amorphous InGaZnO_x (In/Ga/Zn molar ratio 2/1/2), Ga atom (neighbours O at 1.86, 1.87 and 1.87 Å; nearest metal In at 3.04 Å; 1.59 Å from the defect) with the most spin in its sphere at an O vacancy (charge +1; the missing O was bonded to 2 Ga and 1 Zn; nearest metals Ga at 1.6 Å, Zn at 2.2 Å, Ga at 2.7 Å, Zn at 2.9 Å and Ga at 3.4 Å); LAK on r2SCAN geometries (remark: not checked against measurements; a learned potential made the glass; the isotropic part lacks core polarization; this form is never the stable one in HSE06); ⁶⁹Ga Fermi-contact hyperfine constant 2453 MHz; ⁶⁹Ga hyperfine tensor eigenvalue closest to zero 2374 MHz; ⁶⁹Ga hyperfine coupling A$_{yy}$ (intermediate-magnitude principal value) 2375 MHz; gallium-69 principal hyperfine parameter A of largest magnitude 2611 MHz
indium gallium oxide (amorphous, 1 In per 5 Ga), Ga atom (neighbours O at 1.84, 1.88 and 1.88 Å; nearest metal Ga at 2.80 Å; 1.82 Å from the defect) with the most spin in its sphere at an O vacancy (charge +1; the missing O was bonded to 1 In and 2 Ga; nearest metals Ga at 1.8 Å, Ga at 2.0 Å, In at 2.1 Å, Ga at 3.6 Å and Ga at 3.6 Å); HSE06 on r2SCAN geometries (remark: not checked against measurements; a learned potential made the glass; this method's Ga and In couplings were 30 to 70% too small in two measured radicals; the isotropic part lacks core polarization; this form is never the stable one in HSE06); ⁶⁹Ga Fermi-contact hyperfine constant 1821 MHz; ⁶⁹Ga hyperfine tensor eigenvalue closest to zero 1756 MHz; ⁶⁹Ga hyperfine coupling A$_{yy}$ (intermediate-magnitude principal value) 1758 MHz; gallium-69 principal hyperfine parameter A of largest magnitude 1950 MHz
Ga$_{2}$O$_{3}$ with an amorphous structure, Ga atom (neighbours O at 1.84, 1.89, 1.91, 1.91 and 2.30 Å; nearest metal Ga at 2.79 Å; 4.67 Å from the defect) at an O vacancy holding one H (charge 0; as H on metal; the missing O was bonded to 3 Ga; nearest metals Ga at 1.7 Å, Ga at 2.0 Å, Ga at 2.2 Å, Ga at 3.0 Å and Ga at 3.4 Å); LAK on r2SCAN geometries (remark: not checked against measurements; a learned potential made the glass; the isotropic part lacks core polarization; this form is never the stable one in HSE06); ⁶⁹Ga Fermi-contact hyperfine constant 90.0 MHz; ⁶⁹Ga hyperfine tensor eigenvalue closest to zero 86.0 MHz; ⁶⁹Ga hyperfine coupling A$_{yy}$ (intermediate-magnitude principal value) 86.0 MHz; gallium-69 principal hyperfine parameter A of largest magnitude 96.0 MHz
reduced-density amorphous InGaZnO$_{4}$ (ρ = 4.75 g cm⁻³), Ga atom (neighbours O at 1.80, 1.81 and 1.91 Å; nearest metal Ga at 2.97 Å; 1.84 Å from the defect) with the most spin in its sphere at an O vacancy (charge +1; the missing O was bonded to 1 In and 2 Ga; nearest metals In at 1.7 Å, Ga at 1.8 Å, Ga at 2.3 Å, Ga at 3.2 Å and Ga at 3.6 Å); LAK on r2SCAN geometries (remark: not checked against measurements; a learned potential made the glass; the isotropic part lacks core polarization; this form is never the stable one in HSE06); ⁶⁹Ga Fermi-contact hyperfine constant 1201 MHz; ⁶⁹Ga hyperfine tensor eigenvalue closest to zero 1142 MHz; ⁶⁹Ga hyperfine coupling A$_{yy}$ (intermediate-magnitude principal value) 1144 MHz; gallium-69 principal hyperfine parameter A of largest magnitude 1316 MHz
amorphous InGaZnO_x (In/Ga/Zn molar ratio 1/3/2), Ga atom (neighbours O at 1.82, 1.89, 1.89 and 1.91 Å; nearest metal Zn at 2.76 Å; 2.76 Å from the defect) at interstitial H (charge 0; as H on metal; nearest metals Zn at 1.7 Å, Ga at 2.8 Å, Ga at 2.8 Å, Zn at 3.0 Å and Zn at 3.1 Å); LAK on r2SCAN geometries (remark: a learned potential made the glass; the structure isn't a minimum in HSE06; the isotropic part lacks core polarization; this form is never the stable one in HSE06); ⁶⁹Ga Fermi-contact hyperfine constant -20.9 MHz; ⁶⁹Ga hyperfine tensor eigenvalue closest to zero -20.3 MHz; ⁶⁹Ga hyperfine coupling A$_{yy}$ (intermediate-magnitude principal value) -20.9 MHz; gallium-69 principal hyperfine parameter A of largest magnitude -21.5 MHz
gallium zinc oxide (amorphous, 1 Ga per 1 Zn), Ga atom (neighbours O at 1.87, 1.89, 1.91, 1.96 and 2.14 Å; nearest metal Zn at 2.78 Å; 4.55 Å from the defect) at an O vacancy (charge +1; the missing O was bonded to 1 Ga and 3 Zn; nearest metals Ga at 1.9 Å, Zn at 2.5 Å, Zn at 2.6 Å, Zn at 2.7 Å and Ga at 3.6 Å); r²SCAN (remark: not checked against measurements; a learned potential made the glass; this method's Ga and In couplings were 30 to 70% too small in two measured radicals; the isotropic part lacks core polarization; this form is never the stable one in HSE06); ⁶⁹Ga Fermi-contact hyperfine constant 78.3 MHz; ⁶⁹Ga hyperfine tensor eigenvalue closest to zero 74.5 MHz; ⁶⁹Ga hyperfine coupling A$_{yy}$ (intermediate-magnitude principal value) 75.1 MHz; gallium-69 principal hyperfine parameter A of largest magnitude 85.2 MHz
amorphous Ga-Zn oxide (Ga:Zn = 5:1), Ga atom (neighbours O at 1.84, 1.87, 1.91, 1.97 and 2.08 Å; nearest metal Ga at 2.89 Å; 4.48 Å from the defect) at an O vacancy (charge +1; the missing O was bonded to 1 Ga and 2 Zn; nearest metals Ga at 1.9 Å, Zn at 2.3 Å, Zn at 2.5 Å, Ga at 3.3 Å and Ga at 3.5 Å); r²SCAN (remark: not checked against measurements; a learned potential made the glass; this method's Ga and In couplings were 30 to 70% too small in two measured radicals; the isotropic part lacks core polarization; this form is never the stable one in HSE06); ⁶⁹Ga Fermi-contact hyperfine constant 39.8 MHz; ⁶⁹Ga hyperfine tensor eigenvalue closest to zero 37.7 MHz; ⁶⁹Ga hyperfine coupling A$_{yy}$ (intermediate-magnitude principal value) 38.5 MHz; gallium-69 principal hyperfine parameter A of largest magnitude 43.2 MHz
amorphous InGaZnO_x (In/Ga/Zn molar ratio 1/3/6), Ga atom (neighbours O at 1.83, 1.85 and 1.87 Å; nearest metal Zn at 3.01 Å; 1.8 Å from the defect) with the most spin in its sphere at an O vacancy (charge +1; the missing O was bonded to 1 Ga and 3 Zn; nearest metals Zn at 1.8 Å, Ga at 1.8 Å, Zn at 2.4 Å, Zn at 2.7 Å and Zn at 3.3 Å); LAK on r2SCAN geometries (remark: not checked against measurements; a learned potential made the glass; the isotropic part lacks core polarization; this form is never the stable one in HSE06); ⁶⁹Ga Fermi-contact hyperfine constant 1457 MHz; ⁶⁹Ga hyperfine tensor eigenvalue closest to zero 1389 MHz; ⁶⁹Ga hyperfine coupling A$_{yy}$ (intermediate-magnitude principal value) 1391 MHz; gallium-69 principal hyperfine parameter A of largest magnitude 1591 MHz
indium gallium oxide (amorphous, 1 In per 1 Ga), Ga atom (neighbours O at 1.82, 1.86, 1.92 and 1.93 Å; nearest metal Ga at 2.93 Å; 1.76 Å from the defect) at an O vacancy (charge +1; the missing O was bonded to 3 Ga; nearest metals Ga at 1.8 Å, Ga at 2.0 Å, Ga at 2.5 Å, In at 3.4 Å and Ga at 3.9 Å); HSE06 on r2SCAN geometries (remark: not checked against measurements; a learned potential made the glass; it may ionize in a larger cell; this method's Ga and In couplings were 30 to 70% too small in two measured radicals; the isotropic part lacks core polarization; this form is never the stable one in HSE06); ⁶⁹Ga Fermi-contact hyperfine constant 96.0 MHz; ⁶⁹Ga hyperfine tensor eigenvalue closest to zero 89.0 MHz; ⁶⁹Ga hyperfine coupling A$_{yy}$ (intermediate-magnitude principal value) 90.0 MHz; gallium-69 principal hyperfine parameter A of largest magnitude 109 MHz
amorphous InGaZnO_x (In/Ga/Zn molar ratio 1/4/1), Ga atom (neighbours O at 1.84, 1.86 and 1.86 Å; nearest metal Ga at 2.90 Å; 1.81 Å from the defect) with the most spin in its sphere at an O vacancy (charge +1; the missing O was bonded to 1 In and 2 Ga; nearest metals Ga at 1.5 Å, Ga at 1.8 Å, In at 2.2 Å, Ga at 3.4 Å and In at 3.4 Å); r²SCAN (remark: not checked against measurements; a learned potential made the glass; this method's Ga and In couplings were 30 to 70% too small in two measured radicals; the isotropic part lacks core polarization; this form is never the stable one in HSE06); ⁶⁹Ga Fermi-contact hyperfine constant 929 MHz; ⁶⁹Ga hyperfine tensor eigenvalue closest to zero 870 MHz; ⁶⁹Ga hyperfine coupling A$_{yy}$ (intermediate-magnitude principal value) 877 MHz; gallium-69 principal hyperfine parameter A of largest magnitude 1039 MHz
amorphous In-Ga oxide (In:Ga = 1:2), Ga atom (neighbours O at 1.87, 1.88, 1.90, 1.96 and 2.12 Å; nearest metal Ga at 2.93 Å; 2.51 Å from the defect) at interstitial H (charge 0; as H on metal; nearest metals Ga at 2.1 Å, Ga at 2.5 Å, In at 2.5 Å, Ga at 2.6 Å and Ga at 3.1 Å); HSE06 on r2SCAN geometries (remark: a learned potential made the glass; this method's Ga and In couplings were 30 to 70% too small in two measured radicals; the isotropic part lacks core polarization; this form is never the stable one in HSE06); ⁶⁹Ga Fermi-contact hyperfine constant -34.4 MHz; ⁶⁹Ga hyperfine tensor eigenvalue closest to zero -33.1 MHz; ⁶⁹Ga hyperfine coupling A$_{yy}$ (intermediate-magnitude principal value) -34.7 MHz; gallium-69 principal hyperfine parameter A of largest magnitude -35.3 MHz
amorphous Ga-Zn oxide (Ga:Zn = 1:5), Ga atom (neighbours O at 1.83, 1.84 and 1.89 Å; nearest metal Zn at 2.96 Å; 1.78 Å from the defect) with the most spin in its sphere at an O vacancy (charge +1; the missing O was bonded to 1 Ga and 2 Zn; nearest metals Ga at 1.8 Å, Zn at 1.9 Å, Zn at 2.6 Å, Zn at 2.8 Å and Zn at 2.9 Å); LAK on r2SCAN geometries (remark: not checked against measurements; a learned potential made the glass; the isotropic part lacks core polarization; this form is never the stable one in HSE06); ⁶⁹Ga Fermi-contact hyperfine constant 1739 MHz; ⁶⁹Ga hyperfine tensor eigenvalue closest to zero 1670 MHz; ⁶⁹Ga hyperfine coupling A$_{yy}$ (intermediate-magnitude principal value) 1671 MHz; gallium-69 principal hyperfine parameter A of largest magnitude 1875 MHz
gallium zinc oxide (amorphous, 2 Ga per 1 Zn), Ga atom (neighbours O at 1.89, 1.92, 1.94 and 2.03 Å; nearest metal Ga at 2.96 Å; 1.88 Å from the defect) with the most spin in its sphere at an O vacancy (charge +1; the missing O was bonded to 3 Ga; nearest metals Ga at 1.6 Å, Ga at 1.8 Å, Ga at 1.9 Å, Ga at 3.3 Å and Zn at 3.5 Å); LAK on r2SCAN geometries (remark: not checked against measurements; a learned potential made the glass; it may ionize in a larger cell; the isotropic part lacks core polarization; this form is never the stable one in HSE06); ⁶⁹Ga Fermi-contact hyperfine constant 1364 MHz; ⁶⁹Ga hyperfine tensor eigenvalue closest to zero 1316 MHz; ⁶⁹Ga hyperfine coupling A$_{yy}$ (intermediate-magnitude principal value) 1319 MHz; gallium-69 principal hyperfine parameter A of largest magnitude 1457 MHz
amorphous InGaZnO_x (In/Ga/Zn molar ratio 1/2/1), Ga atom (neighbours O at 1.82, 1.83 and 1.84 Å; nearest metal Zn at 2.79 Å; 1.87 Å from the defect) with the most spin in its sphere at an O vacancy (charge +1; the missing O was bonded to 1 In, 2 Ga and 1 Zn; nearest metals Ga at 1.9 Å, Zn at 2.0 Å, In at 2.3 Å, Ga at 2.5 Å and Ga at 3.1 Å); r²SCAN (remark: not checked against measurements; a learned potential made the glass; this method's Ga and In couplings were 30 to 70% too small in two measured radicals; the isotropic part lacks core polarization; this form is never the stable one in HSE06); ⁶⁹Ga Fermi-contact hyperfine constant 740 MHz; ⁶⁹Ga hyperfine tensor eigenvalue closest to zero 694 MHz; ⁶⁹Ga hyperfine coupling A$_{yy}$ (intermediate-magnitude principal value) 695 MHz; gallium-69 principal hyperfine parameter A of largest magnitude 830 MHz